First-principles data

compound  space group  theory  result
tetragonal Pd5Pt  No. 123  MACE-MPA-0 (machine-learned potential)  c44 78.76 GPa; polycrystalline Poisson's ratio ν (Hill average) 0.354; longitudinal wave speed cL in a polycrystal 4.205 km/s; aggregate shear-wave velocity VS 2.000 km/s; Debye temperature (elastic) 268.7 K
tetragonal InGaAsBi  No. 115  PET-OMat-S (machine-learned potential)  c44 26.96 GPa; polycrystalline Poisson's ratio ν (Hill average) 0.285; longitudinal wave speed cL in a polycrystal 3.283 km/s; aggregate shear-wave velocity VS 1.802 km/s; Debye temperature (elastic) 189.1 K
hexagonal TiNiGe  No. 187  SevenNet-0 (machine-learned potential)  c44 84.89 GPa; polycrystalline Poisson's ratio ν (Hill average) 0.324; longitudinal wave speed cL in a polycrystal 6.229 km/s; aggregate shear-wave velocity VS 3.177 km/s; Debye temperature (elastic) 444.3 K
rhombohedral CuGeAsTe  No. 160  SevenNet-0 (machine-learned potential)  c44 5.60 GPa; polycrystalline Poisson's ratio ν (Hill average) 0.462; longitudinal wave speed cL in a polycrystal 3.244 km/s; aggregate shear-wave velocity VS 0.865 km/s; Debye temperature (elastic) 100.1 K
trigonal Bi2STeBr2  No. 156  PET-MAD-S 1.6+D3(BJ) (machine-learned potential)  c44 10.16 GPa; polycrystalline Poisson's ratio ν (Hill average) 0.258
rhombohedral Al5P3Sb2  No. 160  PET-OMAD-S (machine-learned potential)  c44 30.32 GPa; polycrystalline Poisson's ratio ν (Hill average) 0.293; empirical-model Hv 4.846 GPa; longitudinal wave speed cL in a polycrystal 5.751 km/s; aggregate shear-wave velocity VS 3.110 km/s; Debye temperature (elastic) 360.3 K
trigonal Ga4Bi2AsSb  No. 156  MACE-MPA-0 (machine-learned potential)  c44 17.55 GPa; polycrystalline Poisson's ratio ν (Hill average) 0.315; longitudinal wave speed cL in a polycrystal 3.380 km/s; aggregate shear-wave velocity VS 1.756 km/s; Debye temperature (elastic) 188.6 K
Cu2GaIn3  P-4m2  MACE-MPA-0 (machine-learned potential)  c44 15.89 GPa; polycrystalline Poisson's ratio ν (Hill average) 0.354; longitudinal wave speed cL in a polycrystal 3.322 km/s; aggregate shear-wave velocity VS 1.580 km/s; Debye temperature (elastic) 192.7 K
Ti2PtPd  P4/mmm  EAM (force field)  c44 57.12 GPa; polycrystalline Poisson's ratio ν (Hill average) 0.397; longitudinal wave speed cL in a polycrystal 4.332 km/s; aggregate shear-wave velocity VS 1.790 km/s; Debye temperature (elastic) 237.6 K
rhombohedral Ti2Ge3C5  No. 160  PET-OMAD-S (machine-learned potential)  c44 61.61 GPa; polycrystalline Poisson's ratio ν (Hill average) 0.290; longitudinal wave speed cL in a polycrystal 7.445 km/s; aggregate shear-wave velocity VS 4.051 km/s; Debye temperature (elastic) 582.5 K
Sc3WRu4  P4/mmm  SevenNet-0 (machine-learned potential)  c44 38.87 GPa; polycrystalline Poisson's ratio ν (Hill average) 0.399; longitudinal wave speed cL in a polycrystal 5.161 km/s; aggregate shear-wave velocity VS 2.119 km/s; Debye temperature (elastic) 282.3 K
rhombohedral CsLi2P  No. 166  PET-MAD-S 1.6 (machine-learned potential)  c44 5.66 GPa; polycrystalline Poisson's ratio ν (Hill average) 0.228
rhombohedral Cs2Na2HgSb2  No. 166  DFT (PBEsol)  c44 -4.24 GPa
tetragonal Zr2Ti3WC6  No. 123  PET-MAD-S 1.6 (machine-learned potential)  c44 142.7 GPa; polycrystalline Poisson's ratio ν (Hill average) 0.220; longitudinal wave speed cL in a polycrystal 8.001 km/s; aggregate shear-wave velocity VS 4.795 km/s; Debye temperature (elastic) 704.9 K
hexagonal Hf2GaC  No. 194  PET-OMAD-S (machine-learned potential)  c44 94.49 GPa; polycrystalline Poisson's ratio ν (Hill average) 0.223; longitudinal wave speed cL in a polycrystal 4.701 km/s; aggregate shear-wave velocity VS 2.808 km/s; Debye temperature (elastic) 367.6 K
tetragonal CaNiGeSi2  No. 107  PET-OMat-S (machine-learned potential)  c44 47.47 GPa; polycrystalline Poisson's ratio ν (Hill average) 0.303; longitudinal wave speed cL in a polycrystal 5.627 km/s; aggregate shear-wave velocity VS 2.989 km/s; Debye temperature (elastic) 386.9 K